DFT results

MS-B86bl run on TaGa2Al [I4/mmm], (100) surface, 15.2 Å film finished: electronic DOS in a window of about ±0.2 eV centered on the Fermi energy = 0.341 states/eV per atom
BEEF-vdW run on Ti2IrRh [Cmcm], (001) surface, 8.5 Å film finished: calculated energy gap = 0.00 eV
MACE-MPA-0 (machine-learned potential) run on intermetallic Fe4Co3PtNi2 [P4mm, tetragonal] finished: volume = 12.1 Å³/atom
PET-OMat-S (machine-learned potential) run on Cl2F2Tc [Cmmm, orthorhombic], Tc_Cl⁰ center, 30-atom cell, from the pure elements (remark: doubtful: it includes the strain energy of another functional's geometry) finished: formation energy E_f = 3.45 eV
r2SCAN+SOC run on intermetallic Sc2Pd2Sn [P4/mbm, tetragonal], (100) facet, 7.5 Å film finished: electronic DOS in a window of about ±0.2 eV centered on the Fermi energy = 0.508 states/eV per atom
GGA-PBEsol run on Cs2TlCl5 [I4mm], neutral Cl vacancy (1-fold site), 32-atom cell, from the pure elements finished: formation energy E_f = 1.64 eV
SevenNet-0 (machine-learned potential) run on Cu4Lu2O4SSc2Se3 [I4mm, tetragonal] finished: formation energy from the elements = -1.93 eV/atom
OFR2 run on intermetallic Ca5Zn3 [Fmmm, orthorhombic] finished: electronic DOS in a window of about ±0.4 eV centered on the Fermi energy = 0.857 states/eV per atom
rev-vdW-DF2 run on AA-stacked graphite (carbon), H_i⁰ center, 72-atom cell finished: total magnetization of the cell = 0.999 μ_B, largest on-site spin moment = 0.350 μ_B
r²SCAN run on barium gold gallium silicide BaAu2GaSi [Cmme, orthorhombic], Ni_Au center (4-fold site), 1 in 12 finished: electronic DOS in a window of about ±0.4 eV centered on the Fermi energy = 0.489 states/eV per atom
r²SCAN run on WIr2Rh [Amm2], Au substituting for Ir (site 2 of 3), 1 in 16 finished: length of lattice vector a = 4.395 Å, b = 5.505 Å, lattice constant c = 9.521 Å, ⟨d⟩ from the doped site to its 12 NNs = 2.765 Å, volume change per atom = 0.613 %
r2SCAN+SOC run on intermetallic V2Ru2Ga [Cmcm, orthorhombic] finished: volume = 13.4 Å³/atom
GGA-PBEsol run on OSiSr3 [Pnma, orthorhombic], (100) facet, 3.5 Å film finished: ionization potential (IP) = 2.47 eV
r²SCAN run on titanium ruthenium germanide TiRuGe [Pnma, orthorhombic] finished: length of lattice vector a = 6.087 Å, b = 4.011 Å, lattice constant c = 7.417 Å
DFT-LDA run on Hf2S4Se2Sn [Cm, monoclinic], two-dimensional (2D) nanosheet, 2 layers (remark: doubtful) finished: ionization potential (IP) = 6.13 eV
HSE run on intermetallic Ag5Al7 [Cmmm, orthorhombic], Sn_Al center (next to 7 Ag and 5 Al), 7.14% Sn finished: electronic DOS in a window of about ±0.4 eV centered on the Fermi energy = 0.283 states/eV per atom